compound	symmetry	theory	lattice constant a [Å]	density [g/cm³]	mean distance to the nearest neighbour [Å]	shortest distance between two atoms [Å]
TaWCr2	Fm-3m	r2SCAN meta-GGA	6.087	13.80	2.636	2.636